Computed values

compound; symmetry; system; method; remark; result
Al3As5B2; Imm2; -3% biaxial strain parallel to (100); hybrid DFT (HSE06); without LO-TO splitting; top zone-centre optical mode 677 1/cm
AsGeRu2Sr; I4mm; -; PBEsol+DMFT; -; "long-time d-shell moment in the paramagnet (maximum over sites) 0.095 μB; largest instantaneous d-shell moment m_inst 1.438 μB; quasiparticle mass renormalization 1.130"
Al4As4InSb; Imm2; +1.5% biaxial strain parallel to (001); sX-LDA; -; calculated minimum direct band gap 1.215 eV
AlCuHg2S4; I-4; -; B3PW91; -; calculated band gap 1.64 eV